baddeleyite (ZrO2), silicon incorporated on the zirconium sublattice (Si_Zr); DFT-r2SCAN; shortest Si–O bond length, q = 0 1.65 Å; Si dopant offset from the lattice site at q = 0 0.54 Å; shortest Si–O bond length, q = -1 1.68 Å; Si dopant offset from the lattice site at q = -1 0.59 Å; shortest Si–O bond length, q = -2 1.76 Å; Si dopant offset from the lattice site at q = -2 0.49 Å
dissociation of [WO(OH)2(H2O)3]⁺ into [WO(OH)3(H2O)2] and H⁺ in aqueous solution; ωB97M-V/C-PCM//B3LYP-D4 with no outer waters and a literature proton hydration energy (remark: the same calculation in ωB97M-V/SMD missed its lab check); pK_a at 25 °C -5.4
amorphous WO3, OH coverage 4.1 nm⁻² (native WOx model), tricarbonyl(trimethylenemethane)ruthenium adsorbed, 1.46 nm² supercell; transition-state theory on rev-vdW-DF2//r2SCAN+rVV10 (remark: not checked against measurements; one patch of a glass that a learned potential made); molecular desorption activation energy from the local Arrhenius slope at 250 °C 0.47 eV; base-10 logarithm of the rate constant for desorption of the intact molecule in s⁻¹ at 150 °C 11.5; base-10 logarithm of the rate constant for desorption of the intact molecule in s⁻¹ at 250 °C 12.6
InGaZnO4 (amorphous), O atom (bonded to 2 In and 2 Zn; 3.12 Å from the defect) at interstitial H (charge +1; as a hydroxyl; nearest metals Zn at 2.2 Å, In at 2.5 Å, In at 2.6 Å, Ga at 2.6 Å and In at 2.7 Å); DFT-r2SCAN (remark: not checked against measurements; a learned potential made the glass; without the cell's charged background, about 0.2 eV higher per unit of positive charge; with the core hole its sign may differ); initial-state O 1s core-level binding energy shift relative to the O average in the defect-free film 0.12 eV; defect-induced initial-state shift in the O 1s binding energy of the same atom 0.04 eV
Mo2N (space group I4_1/amd, #141), random distribution of molybdenum vacancies, Mo-site fraction 9%, overall site fraction 6.2/100; r2SCAN on PBEsol geometries (remark: the perfect host distorts too; even the perfect host changes shape in PBEsol, so it may not keep this structure); approximate percentage of the projected density of states at EF on Mo atoms 94 %; approximate percentage of the projected density of states at EF on N atoms 6 %
perovskite SrTiO3:La,Ga (2 La_Sr + 2 Ga_Ti per 8 f.u.), one quasi-random realization, no residual stress; HSE06 on r2SCAN+rVV10 geometries (remark: not checked against measurements); total energy minus the combined energy of 0.75 SrTiO3 and 0.25 LaGaO3, each in the perovskite structure 13.1 meV per formula unit
gas-phase reaction Ga(OEt)3 → Ga(OH)(OEt)2 + C2H4; transition-state theory on ωB97M(2)//PBE0-D3(BJ) (remark: not checked against measurements); log10[k∞(200 °C)/s⁻¹] -14.6; log10[k∞(300 °C)/s⁻¹] -9.5; log10[k∞(400 °C)/s⁻¹] -6.0
gas-phase dissociative electron attachment e⁻ + MgCpH → MgCp + H⁻; CCSD(T)//ωB97X-D3(BJ) (remark: not checked against measurements); 0 K thermochemical limit for the reaction 2.29 eV
cristobalite-like GeSe2 (space group I-42d, #122), interstitial silicon atom (Si_i); r2SCAN+rVV10; shortest Si–Se bond length, q = +2 2.54 Å; shortest Si–Se bond length, q = +1 2.24 Å; shortest Si–Se bond length, q = 0 2.24 Å; shortest Si–Se bond length, q = -1 2.25 Å; shortest Si–Se bond length, q = -2 2.21 Å
bare Ru(0001), reaction HfCp(NMe2)3 → Hf(C5H5)(NMe2)2* + NMe2* (HfCp(NMe2)3 = (cyclopentadienyl)tris(dimethylamido)hafnium) at a full inhibitor layer of diethyl sulfide (bound by Et2S → C2H5S* + C2H5*; 2.5 per nm²), 1.57 nm² cell; optB88-vdW//r2SCAN+rVV10 (remark: not checked against measurements; from a constrained structure, not a true saddle; the inhibitors move aside, over an unknown barrier); transition-state energy referenced to the reactants at infinite separation 1.23 eV; activation barrier relative to the adsorbed state 2.33 eV; change in transition-state energy on inhibition, inhibited minus uninhibited, most favourable site on each surface 2.94 eV
bare Cu2O(111) surface, ordered monolayer of the thiol C8H18S (R-SH → RS* + H*, R = octyl, H* on a surface anion), packing density 3.23 molecules/nm², 1 per supercell; r2SCAN+rVV10 on rev-vdW-DF2 geometries (remark: not checked against measurements; a non-stoichiometric surface may be more stable; includes a rearrangement of the surface); energy change per molecule on reaction of the gas with the uncoated surface (negative if energy is released) -2.46 eV
gas-phase reaction SeCl(OiPr) → SeCl + OiPr; a collision-limit estimate on ωB97M(2)//PBE0-D3(BJ) (remark: not checked against measurements); upper-limit estimate of log10(k∞ / s⁻¹) at T = 200 °C -8.8; upper-limit estimate of log10(k∞ / s⁻¹) at T = 300 °C -4.0; upper-limit estimate of log10(k∞ / s⁻¹) at T = 400 °C -0.7
ABC-type thermal ALD of Rh on Rh(111) (A = Rh(C2H4)2Cp, B = O2, C = NH3), doses: 10 Pa for 2 s then 100 Pa for 10 s then 100 Pa for 10 s, with 5 s purges; a mean-field microkinetic model on optB88-vdW//rev-vdW-DF2 (worse than guessing on published processes) (remark: this model missed its lab check; the model has no sink for the precursor's carbon, so any that stays limits growth; self-limited growth); net growth per cycle (GPC) of Rh at 200 °C 2.5 atoms/nm²; net growth per cycle (GPC) of Rh at 300 °C 3.1 atoms/nm²; net growth per cycle (GPC) of Rh at 400 °C 2.5 atoms/nm²
gaseous Fe(PF3)2⁻, quartet, anion of: bis(trifluorophosphine)iron; r2SCAN-D4//ωB97X-D3(BJ) (remark: the doublet is spin-contaminated, so the true gap may differ much); E_elec(S = 1/2) − E_elec(S = 3/2) 0.32 eV
clean W(100) surface, one impact of a neutral 8 eV He atom, normal incidence, impact parameters 1.65 and 1.80 Å to two top-layer W atoms, slab at 0 K, depth measured from the topmost host atom, positive inward; r2SCAN molecular dynamics (remark: one trajectory, not a mean); depth of the impinging particle after 22.4 fs of simulation time 0.18 Å; depth of the impinging particle after 28.7 fs of simulation time -0.31 Å; depth of the impinging particle after 33 fs of simulation time -0.89 Å; depth of the impinging particle after 36.7 fs of simulation time -1.48 Å; depth of the impinging particle after 43.8 fs of simulation time -2.64 Å; depth of the impinging particle after 47.3 fs of simulation time -3.23 Å
hydroxylated m-HfO2(-111) with terminal and bridging OH coverages of 2.3 and 2.3 nm⁻², surface Hf atom (bonded to 5 O, and to F of the adsorbate; 2.0 Å below the adsorbate-free surface's top heavy atom) beside reacted NF3 (split into FN (on O) and 2 × F (on Hf)), adsorption density 0.76 nm⁻²; r2SCAN ΔSCF on r2SCAN+rVV10 geometries (remark: its lab check passed, but had no case like this; other products may be lower; less sure for a transition metal in a compound); Hf 4f7/2 CLS relative to the substrate component 0.41 eV; initial-state Hf 4f7/2 chemical shift referenced to the substrate signal 0.25 eV; final-state contribution to the Hf 4f7/2 core-level shift relative to the substrate peak 0.16 eV
InP (space group F-43m) doped with Ge to 1.2×10²¹ cm⁻³ (6.25% substitution of P), regular array of uncharged dopant atoms, r2SCAN+rVV10-optimized cell of the undoped host, spin-orbit effects omitted; DFT-r2SCAN (remark: not checked against measurements); number of valence-band holes per acceptor 1
OH-terminated amorphous Al2O3 (7.2 OH nm⁻²), surface O atom (bonded to H and 2 Al; donating an H bond to O; 2.5 Å below the adsorbate-free surface's top heavy atom) beside intact adsorbed SiH3Cl, adsorption density 0.90 nm⁻²; r2SCAN on r2SCAN+rVV10 geometries (remark: one small patch, and a learned potential made the glass; the surface is metastable, as it has a lower form; a bond of the surface opens); net Bader charge of the oxygen atom in the ground state -1.56 e; Bader charge of O with the core hole (hole charge included) -0.92 e
the gas-phase dissociation GaHMeCl⁺ → GaHMe⁺ + Cl; ωB97M-V//ωB97X-D3(BJ) (remark: not checked against measurements); E_diss at 0 K 1.24 eV
[Sn(HO2)(OH)5]2− in water, octahedral, singlet, ligand bound by 1 O, protonated at O; ligand, in any protonation state: peroxide; B3LYP-D4/C-PCM with no outer waters; O–H bond length for the most positively charged H 0.969 Å; zero-point vibrational energy 210.3 kJ/mol; number of atoms directly bonded to the tin atom 6
zinc-blende Ge0.5Si0.5, cobalt incorporated on the silicon sublattice (Co_Si); DD-RSH-CAM (remark: may be too deep; less sure for a partly filled d or f shell; a charge may not be stable; this method missed its lab check); (-/2-) CTL above the VBM 0.73 eV; (-/2-) CTL below the CBM 0.27 eV
GaN (space group P6_3mc, #186), Se substituting for N at an IDB*-type inversion domain boundary on (10-10), in the q = +1 charge state; DFT-r2SCAN (remark: not checked against measurements); E_seg at the site nearest the fault plane, negative for binding 0.066 eV; ΔE_seg (most favorable site near the fault, negative = segregation favored) -0.080 eV
non-crystalline In–Ga–Zn oxide with [In]:[Ga]:[Zn] = 3:1:1, O atom (neighbours Ga at 1.85 Å (which has 4 O), In at 2.10 Å (5 O), In at 2.19 Å (6 O)), no defects, quench #2, broadening = 1 eV, energy calibrated to expt. ZnO peak; LAK with a full core hole on r2SCAN geometries (remark: such values missed their lab check; a learned potential made the glass); leading-edge position of the O K-edge XAS at σ_abs = 0.25 Mb 532.03 eV; centroid energy of the O K-edge absorption spectrum between 528 and 548 eV 538.17 eV; O K-edge XAS peak position (1st of 2 peaks) 533.7 eV; O K-edge NEXAFS peak energy (2nd peak out of 2) 537.5 eV
the reaction BHCl2* → BCl2* + H* on Cu(111); harmonic transition-state theory on rev-vdW-DF2 (remark: this method missed its lab check on barriers); log10 of the forward rate constant in s⁻¹ at 200 °C 8.4; log10 of the forward rate constant in s⁻¹ at 300 °C 9.4; log10 of the forward rate constant in s⁻¹ at 400 °C 10.0; log10 of the site-normalized backward rate constant in s⁻¹ at unit coverages, 300 °C 10.7; log10 of the reaction probability per gas-surface collision at 300 °C -1.5